Computed values

* LiGe2N3 in Cmc21: DFT (r2SCAN) atomic volume 11.1 Å^3/atom
* BaCdS2 in Cmcm, No. 63: DFT (r2SCAN) ΔH_f -1.60 eV/atom